Relaxed structures from a DFT study of Au on Ge's site at the 90° Shockley partial in Ge (Fd-3m)

They can include metastable forms and reference structures, such as a clean host or a free molecule. Learned potentials proposed many of the starting structures, and made any amorphous part.

The defect in the dipole's cell (AuGe575, charge -1), relaxed in r2SCAN:
576
Lattice="19.6782 -19.7375 0.0104 21.9969 19.7375 -0.0297 0 0 16.0607" pbc="T T T"
Ge 20.521 -16.856 0.011
Ge 22.797 -16.016 0.01
Ge 15.727 -13.563 0.037
Ge 22.697 -13.558 0.009
Ge 18.045 -12.736 0.017
Ge 24.975 -12.691 0.006
Ge 10.999 -10.28 0.013
Ge 18.022 -10.267 0.013
Ge 24.947 -10.249 0.003
Ge 20.342 -9.448 0.007
Ge 20.374 -6.986 0.008
Ge 27.268 -6.992 -0.005
Ge 15.731 -6.155 0.003
Ge 22.697 -6.163 0.003
Ge 29.575 -6.191 0.017
Ge 8.611 -6.139 0.009
Ge 15.833 -3.687 0.002
Ge 22.801 -3.702 0.003
Ge 29.61 -3.747 0.027
Ge 3.833 -2.878 0.02
Ge 18.205 -2.877 0.002
Ge 25.13 -2.879 -0.006
Ge 18.519 -0.425 0.009
Ge 1.136 0.413 0.03
Ge 20.853 0.418 -0.011
Ge 7.675 2.919 -0.006
Ge 21.146 2.87 0
Ge 14.356 3.021 0.017
Ge 23.492 3.699 -0.001
Ge 37.868 3.704 -0.018
Ge 16.659 3.766 0.003
Ge 30.664 6.075 0.024
Ge 16.72 6.202 0.006
Ge 23.609 6.161 -0.002
Ge 19.026 7.006 -0.002
Ge 25.952 6.97 0.002
Ge 33.007 6.962 0.042
Ge 25.984 9.44 -0.003
Ge 12.159 9.46 -0.014
Ge 19.048 9.454 0
Ge 14.459 10.257 0.023
Ge 21.354 10.275 -0.009
Ge 28.318 10.258 0.011
Ge 21.319 12.731 -0.012
Ge 28.29 12.737 -0.005
Ge 16.722 13.506 -0.017
Ge 23.623 13.56 -0.012
Ge 23.528 16.021 -0.014
Ge 18.912 16.807 -0.015
Ge 3.499 -0.415 0.08
Ge 7.95 0.451 0.07
Ge 35.623 2.767 0.128
Ge 30.579 3.565 0.089
Ge 14.433 12.688 0.057
Ge 31.916 -2.969 0.158
Ge 13.923 0.643 0.275
Ge 32.469 -0.626 0.707
Ge 11.604 0.65 1.305
Ge 34.802 -0.629 1.711
Ge 11.043 3.003 1.841
Ge 12.197 -6.08 1.944
Ge 12.233 -3.576 1.875
Ge 24.335 0.406 1.938
Ge 8.717 7.07 1.937
Ge 17.086 -16.853 2.012
Ge 19.369 -16.014 2.021
Ge 19.236 -13.557 2.017
Ge 26.125 -13.524 1.998
Ge 14.456 -12.766 2.018
Ge 21.537 -12.731 2.014
Ge 14.518 -10.282 2.012
Ge 21.501 -10.275 2.011
Ge 28.377 -10.246 1.982
Ge 30.69 -9.492 2.002
Ge 9.838 -9.424 2.028
Ge 16.845 -9.442 2.02
Ge 23.802 -9.442 2.012
Ge 30.683 -7.074 2.009
Ge 16.884 -6.969 2.023
Ge 23.827 -6.993 2.01
Ge 9.84 -6.92 2.014
Ge 19.225 -6.159 2.017
Ge 26.134 -6.179 2.003
Ge 5.035 -3.689 2.034
Ge 19.33 -3.695 2.021
Ge 26.219 -3.731 2.004
Ge 35.221 -3.017 2.003
Ge 21.676 -2.871 2.009
Ge 28.523 -2.933 2.039
Ge 7.356 -2.824 2.043
Ge 14.677 -2.815 1.988
Ge 28.775 -0.486 1.96
Ge 21.965 -0.417 1.99
Ge 17.49 0.424 2.039
Ge 39.386 0.414 1.985
Ge 4.271 2.888 2.013
Ge 17.715 2.881 2.016
Ge 24.647 2.86 1.995
Au 34.075 3.49 1.963
Ge 27.035 3.639 1.99
Ge 20.037 3.705 2.011
Ge 6.514 3.771 1.979
Ge 13.271 3.9 1.998
Ge 34.158 5.996 2.014
Ge 27.129 6.123 1.998
Ge 20.145 6.162 2.007
Ge 13.298 6.305 2.011
Ge 29.493 6.917 2.039
Ge 15.609 7.036 2.014
Ge 22.466 6.991 2.005
Ge 29.51 9.424 2.015
Ge 15.611 9.462 2.025
Ge 22.501 9.452 2.004
Ge 17.905 10.28 2.008
Ge 24.823 10.276 2.003
Ge 17.867 12.723 2.006
Ge 24.797 12.743 2
Ge 20.16 13.54 2
Ge 27.118 13.579 2.003
Ge 20.065 15.984 1.992
Ge 22.337 16.842 1.992
Ge 22.028 19.305 2.001
Ge 32.969 -6.277 2.101
Ge 15.176 -0.384 2.085
Ge 4.673 0.435 2.087
Ge 31.713 2.729 2.13
Ge 32.955 -3.855 2.16
Ge 7.085 -0.354 2.196
Ge 31.024 0.367 2.405
Ge 11.74 -0.356 3.608
Ge 35.806 0.331 3.809
Ge 35.559 2.79 3.85
Ge 11.13 -2.763 3.911
Ge 38.199 -0.464 3.932
Ge 27.649 0.376 3.938
Ge 9.889 3.857 3.862
Ge 9.873 6.28 3.921
Ge 20.529 -16.851 4.03
Ge 22.804 -16.007 4.032
Ge 15.72 -13.576 3.994
Ge 22.692 -13.557 4.023
Ge 18.041 -12.749 4.019
Ge 24.979 -12.726 4.017
Ge 10.994 -10.276 4.043
Ge 18.022 -10.281 4.017
Ge 24.939 -10.283 4.015
Ge 20.342 -9.459 4.019
Ge 27.231 -9.465 3.998
Ge 13.331 -9.42 4.004
Ge 20.376 -6.997 4.018
Ge 27.233 -7.039 4.009
Ge 13.351 -6.919 3.988
Ge 29.542 -6.306 4.013
Ge 22.694 -6.167 4.017
Ge 8.682 -6.051 4.034
Ge 15.713 -6.125 4.027
Ge 29.566 -3.902 4.023
Ge 36.337 -3.772 4.036
Ge 22.797 -3.71 4.014
Ge 15.789 -3.645 4.036
Ge 8.669 -3.531 4.025
Ge 3.803 -2.888 4.032
Ge 18.183 -2.861 4.03
Ge 25.117 -2.887 4.008
Ge 3.481 -0.424 4.037
Ge 25.34 -0.431 3.987
Ge 1.157 0.423 4.01
Ge 20.87 0.416 4.034
Ge 14.292 2.909 3.982
Ge 21.159 2.871 4.016
Ge 7.623 3.019 4.015
Ge 16.604 3.712 4.019
Ge 23.506 3.696 4.005
Ge 37.841 3.687 3.975
Ge 16.698 6.166 4.021
Ge 23.621 6.163 4.008
Ge 19.008 6.983 4.013
Ge 25.967 6.976 4.002
Ge 32.999 6.969 3.972
Ge 12.161 7.075 4.015
Ge 19.037 9.434 4.011
Ge 12.153 9.493 4.021
Ge 26.003 9.457 4.005
Ge 14.467 10.247 4.041
Ge 21.343 10.264 4.014
Ge 28.342 10.293 4.013
Ge 21.31 12.719 4.011
Ge 28.338 12.791 4.007
Ge 16.721 13.524 4.023
Ge 23.611 13.55 4.006
Ge 23.507 16.007 4
Ge 18.915 16.828 3.993
Ge 18.499 -0.409 4.087
Ge 14.034 0.447 4.064
Ge 28.126 2.813 4.05
Ge 30.55 3.556 4.109
Ge 30.656 6.069 4.073
Ge 14.45 12.668 4.074
Ge 31.796 -3.003 4.181
Ge 8.05 0.63 4.3
Ge 31.225 -0.651 4.695
Ge 10.36 0.643 5.342
Ge 28.913 -0.647 5.746
Ge 34.894 -0.44 5.939
Ge 39.359 0.406 5.937
Ge 10.923 2.984 5.87
Ge 34.3 3.671 5.91
Ge 17.038 -16.867 6.026
Ge 19.338 -16.025 6.034
Ge 19.222 -13.565 6.03
Ge 26.124 -13.507 6.039
Ge 14.548 -12.748 6.012
Ge 21.527 -12.741 6.032
Ge 14.522 -10.266 6.007
Ge 21.492 -10.284 6.03
Ge 28.385 -10.256 6.001
Ge 23.795 -9.457 6.022
Ge 30.685 -9.458 6.037
Ge 9.831 -9.423 6.044
Ge 16.856 -9.449 6.023
Ge 16.888 -6.979 6.022
Ge 23.815 -7.01 6.025
Ge 30.68 -7.038 6.044
Ge 9.838 -6.924 6.045
Ge 19.23 -6.168 6.025
Ge 26.12 -6.205 6.017
Ge 12.191 -6.087 6.011
Ge 26.18 -3.769 6.02
Ge 5.017 -3.711 6.029
Ge 19.339 -3.706 6.025
Ge 12.22 -3.585 5.987
Ge 28.482 -3.023 6.006
Ge 21.685 -2.876 6.023
Ge 35.168 -2.913 6.018
Ge 7.318 -2.82 6.022
Ge 21.979 -0.423 6.037
Ge 24.311 0.419 6.017
Ge 4.276 2.901 6.03
Ge 17.701 2.874 6.03
Ge 24.615 2.873 6.032
Ge 13.232 3.746 5.998
Ge 20.033 3.697 6.021
Ge 26.98 3.683 6.028
Ge 6.525 3.796 6.044
Ge 13.267 6.191 6.007
Ge 20.142 6.159 6.021
Ge 27.109 6.153 6.023
Ge 34.217 6.151 5.975
Ge 8.733 7.05 5.956
Ge 15.574 6.992 6.029
Ge 22.468 6.98 6.017
Ge 29.468 6.958 6.04
Ge 15.594 9.432 6.045
Ge 22.501 9.442 6.018
Ge 29.498 9.45 6.031
Ge 17.896 10.248 6.02
Ge 24.823 10.263 6.015
Ge 17.869 12.69 6.016
Ge 24.791 12.73 6.012
Ge 20.151 13.55 6.015
Ge 27.109 13.56 6.013
Ge 20.063 16.006 6.011
Ge 22.343 16.85 6.008
Ge 22.045 19.317 5.982
Ge 32.98 -6.264 6.087
Ge 32.952 -3.843 6.138
Ge 14.632 -2.812 6.069
Ge 6.805 -0.382 6.13
Ge 4.503 0.434 6.068
Ge 17.318 0.43 6.096
Ge 31.971 2.808 6.09
Ge 14.893 -0.345 6.204
Ge 32.605 0.397 6.406
Ge 10.229 -0.387 7.621
Ge 27.947 0.343 7.849
Ge 10.85 -2.8 7.918
Ge 36.042 0.388 7.913
Ge 9.894 3.846 7.911
Ge 20.51 -16.854 8.047
Ge 22.792 -16.014 8.045
Ge 15.729 -13.561 8.033
Ge 22.695 -13.556 8.039
Ge 18.05 -12.738 8.041
Ge 24.975 -12.69 8.037
Ge 11.006 -10.302 8.043
Ge 18.018 -10.269 8.038
Ge 24.948 -10.248 8.034
Ge 13.344 -9.46 8.022
Ge 20.341 -9.45 8.037
Ge 27.25 -9.43 8.009
Ge 13.375 -6.969 8.001
Ge 20.373 -6.987 8.038
Ge 27.27 -6.99 8.025
Ge 15.729 -6.161 8.032
Ge 22.698 -6.163 8.034
Ge 29.578 -6.188 8.047
Ge 8.609 -6.136 8.047
Ge 36.32 -3.789 8.004
Ge 8.526 -3.661 8.034
Ge 15.831 -3.691 8.034
Ge 22.804 -3.701 8.035
Ge 18.203 -2.88 8.033
Ge 25.136 -2.877 8.025
Ge 18.517 -0.427 8.041
Ge 25.52 -0.432 7.958
Ge 38.345 -0.435 7.98
Ge 20.85 0.416 8.022
Ge 28.208 2.813 7.981
Ge 35.524 2.825 7.98
Ge 7.678 2.921 8.024
Ge 21.142 2.869 8.037
Ge 14.355 3.021 8.047
Ge 23.487 3.699 8.037
Ge 37.827 3.71 8.007
Ge 16.657 3.767 8.034
Ge 30.648 6.088 8.038
Ge 16.72 6.203 8.037
Ge 23.609 6.16 8.031
Ge 9.866 6.267 7.965
Ge 33.001 6.923 8.009
Ge 12.165 7.041 8.009
Ge 19.025 7.007 8.029
Ge 25.952 6.972 8.032
Ge 25.983 9.442 8.031
Ge 12.16 9.461 8.017
Ge 19.047 9.455 8.032
Ge 21.352 10.279 8.025
Ge 28.316 10.258 8.04
Ge 21.316 12.735 8.023
Ge 28.29 12.737 8.028
Ge 16.72 13.512 8.013
Ge 23.621 13.563 8.02
Ge 23.524 16.024 8.018
Ge 18.895 16.834 8.01
Ge 29.612 -3.742 8.054
Ge 3.83 -2.877 8.052
Ge 3.498 -0.412 8.113
Ge 1.132 0.417 8.062
Ge 7.952 0.453 8.102
Ge 30.629 3.586 8.055
Ge 14.46 10.259 8.054
Ge 14.433 12.691 8.087
Ge 31.924 -2.978 8.18
Ge 13.922 0.644 8.305
Ge 32.483 -0.631 8.695
Ge 11.604 0.652 9.335
Ge 34.794 -0.617 9.749
Ge 12.231 -3.579 9.906
Ge 11.044 3.004 9.871
Ge 17.035 -16.857 10.048
Ge 19.23 -13.556 10.048
Ge 26.126 -13.522 10.029
Ge 14.504 -12.802 10.05
Ge 21.535 -12.731 10.045
Ge 14.498 -10.302 10.042
Ge 21.501 -10.273 10.042
Ge 28.379 -10.244 10.013
Ge 30.693 -9.489 10.032
Ge 23.805 -9.438 10.043
Ge 30.685 -7.07 10.04
Ge 23.834 -6.986 10.041
Ge 9.843 -6.932 10.045
Ge 19.218 -6.171 10.048
Ge 26.145 -6.167 10.033
Ge 12.197 -6.086 9.974
Ge 26.238 -3.713 10.035
Ge 35.222 -3.009 10.036
Ge 21.674 -2.876 10.04
Ge 14.675 -2.817 10.018
Ge 21.965 -0.421 10.021
Ge 28.808 -0.446 9.991
Ge 24.339 0.405 9.968
Ge 39.366 0.418 10.015
Ge 4.274 2.89 10.042
Ge 17.71 2.881 10.046
Ge 24.657 2.858 10.025
Ge 34.168 3.529 10.029
Ge 27.058 3.641 10.02
Ge 20.029 3.705 10.042
Ge 6.518 3.773 10.009
Ge 13.272 3.901 10.028
Ge 27.13 6.124 10.028
Ge 34.156 6.051 10.027
Ge 20.144 6.162 10.037
Ge 13.299 6.306 10.041
Ge 15.609 7.038 10.045
Ge 22.465 6.992 10.036
Ge 8.718 7.072 9.967
Ge 29.508 9.422 10.046
Ge 22.5 9.453 10.034
Ge 17.904 10.283 10.038
Ge 24.821 10.278 10.034
Ge 17.864 12.727 10.035
Ge 24.796 12.745 10.031
Ge 20.153 13.555 10.029
Ge 27.116 13.58 10.034
Ge 20.05 16.007 10.021
Ge 22.33 16.848 10.022
Ge 22.018 19.311 10.031
Ge 19.336 -16.014 10.052
Ge 16.837 -9.467 10.05
Ge 9.842 -9.447 10.059
Ge 16.872 -6.986 10.053
Ge 32.972 -6.271 10.132
Ge 5.035 -3.688 10.065
Ge 19.325 -3.704 10.051
Ge 28.551 -2.908 10.072
Ge 7.354 -2.819 10.074
Ge 15.174 -0.386 10.115
Ge 4.672 0.438 10.118
Ge 17.487 0.423 10.069
Ge 31.705 2.768 10.145
Ge 29.495 6.917 10.07
Ge 15.611 9.465 10.057
Ge 32.955 -3.846 10.193
Ge 7.085 -0.35 10.227
Ge 31.105 0.355 10.446
Ge 11.74 -0.356 11.637
Ge 11.129 -2.763 11.94
Ge 35.764 0.356 11.866
Ge 9.891 3.858 11.892
Ge 24.978 -12.724 12.046
Ge 24.94 -10.281 12.045
Ge 27.233 -9.462 12.028
Ge 13.334 -9.435 12.044
Ge 20.375 -6.999 12.049
Ge 27.236 -7.035 12.04
Ge 13.349 -6.928 12.018
Ge 29.546 -6.301 12.044
Ge 22.695 -6.166 12.047
Ge 22.801 -3.709 12.043
Ge 25.123 -2.884 12.038
Ge 25.351 -0.427 12.016
Ge 38.179 -0.439 11.97
Ge 1.152 0.425 12.039
Ge 27.666 0.382 11.972
Ge 14.291 2.909 12.012
Ge 21.156 2.87 12.041
Ge 7.626 3.021 12.044
Ge 16.602 3.713 12.049
Ge 23.504 3.696 12.028
Ge 37.81 3.683 12.031
Ge 23.622 6.163 12.035
Ge 9.874 6.281 11.951
Ge 19.007 6.984 12.042
Ge 25.969 6.976 12.034
Ge 12.161 7.076 12.045
Ge 19.036 9.435 12.04
Ge 26.003 9.457 12.034
Ge 21.341 10.267 12.041
Ge 28.342 10.291 12.045
Ge 21.307 12.723 12.036
Ge 28.339 12.789 12.035
Ge 23.609 13.552 12.035
Ge 23.504 16.009 12.028
Ge 18.901 16.846 12.03
Ge 20.525 -16.849 12.052
Ge 22.802 -16.006 12.055
Ge 15.722 -13.584 12.06
Ge 22.691 -13.556 12.053
Ge 18.044 -12.753 12.056
Ge 11.005 -10.311 12.068
Ge 18.018 -10.285 12.054
Ge 20.34 -9.461 12.05
Ge 8.681 -6.051 12.059
Ge 15.711 -6.133 12.058
Ge 29.573 -3.895 12.058
Ge 36.332 -3.768 12.072
Ge 15.786 -3.65 12.065
Ge 8.668 -3.53 12.051
Ge 3.801 -2.887 12.06
Ge 18.18 -2.865 12.06
Ge 3.478 -0.423 12.065
Ge 18.496 -0.411 12.116
Ge 14.033 0.447 12.094
Ge 20.868 0.415 12.062
Ge 28.165 2.815 12.073
Ge 35.485 2.822 12.051
Ge 30.644 6.077 12.119
Ge 16.697 6.166 12.051
Ge 33.002 6.909 12.063
Ge 12.154 9.494 12.052
Ge 14.466 10.25 12.072
Ge 14.448 12.672 12.107
Ge 16.719 13.527 12.053
Ge 31.802 -2.996 12.218
Ge 30.619 3.574 12.199
Ge 8.051 0.632 12.33
Ge 31.245 -0.641 12.76
Ge 10.36 0.642 13.372
Ge 28.917 -0.639 13.787
Ge 10.922 2.984 13.9
Ge 28.385 -10.257 14.031
Ge 26.122 -6.202 14.047
Ge 12.191 -6.088 14.041
Ge 12.219 -3.586 14.014
Ge 28.486 -3.019 14.039
Ge 7.318 -2.82 14.048
Ge 34.894 -0.454 13.993
Ge 24.311 0.419 14.043
Ge 39.359 0.404 13.976
Ge 24.618 2.872 14.045
Ge 13.232 3.745 14.029
Ge 20.033 3.697 14.048
Ge 26.986 3.681 14.047
Ge 13.267 6.191 14.037
Ge 20.142 6.159 14.049
Ge 8.732 7.049 13.986
Ge 22.468 6.98 14.045
Ge 22.501 9.442 14.044
Ge 17.896 10.248 14.049
Ge 24.823 10.262 14.044
Ge 17.87 12.689 14.045
Ge 24.791 12.73 14.039
Ge 20.152 13.547 14.041
Ge 27.109 13.56 14.041
Ge 20.065 16.003 14.035
Ge 22.344 16.848 14.038
Ge 22.045 19.315 14.011
Ge 17.052 -16.867 14.056
Ge 19.346 -16.026 14.058
Ge 19.223 -13.565 14.069
Ge 26.123 -13.508 14.068
Ge 14.55 -12.748 14.074
Ge 21.528 -12.74 14.063
Ge 14.523 -10.267 14.053
Ge 21.493 -10.283 14.061
Ge 23.796 -9.456 14.052
Ge 30.684 -9.459 14.067
Ge 9.834 -9.431 14.068
Ge 16.856 -9.449 14.06
Ge 16.889 -6.979 14.054
Ge 23.817 -7.008 14.055
Ge 30.679 -7.04 14.076
Ge 9.839 -6.929 14.06
Ge 32.977 -6.263 14.121
Ge 19.23 -6.168 14.055
Ge 26.183 -3.766 14.051
Ge 5.017 -3.711 14.056
Ge 19.339 -3.706 14.054
Ge 21.685 -2.875 14.051
Ge 35.167 -2.922 14.06
Ge 14.631 -2.813 14.098
Ge 21.979 -0.423 14.062
Ge 4.503 0.433 14.096
Ge 17.318 0.429 14.126
Ge 4.276 2.901 14.055
Ge 17.701 2.874 14.058
Ge 6.524 3.796 14.071
Ge 34.223 6.143 14.093
Ge 27.111 6.151 14.054
Ge 15.574 6.992 14.059
Ge 29.47 6.956 14.098
Ge 15.593 9.432 14.075
Ge 29.499 9.447 14.061
Ge 32.949 -3.842 14.181
Ge 6.805 -0.383 14.157
Ge 14.892 -0.345 14.233
Ge 31.981 2.81 14.22
Ge 34.318 3.663 14.171
Ge 32.616 0.395 14.486
Ge 10.228 -0.388 15.65
Ge 10.851 -2.8 15.946
Ge 27.93 0.342 15.889
Ge 36.093 0.359 15.945
Ge 9.891 3.844 15.941
Ge 27.249 -9.432 16.038
Ge 13.377 -6.963 16.031
Ge 36.328 -3.799 16.04
Ge 38.371 -0.475 16.021
Ge 25.511 -0.435 15.987
Ge 28.179 2.813 16.008
Ge 9.865 6.265 15.995
Ge 12.164 7.039 16.039
Ge 13.341 -9.448 16.062
Ge 8.527 -3.664 16.058
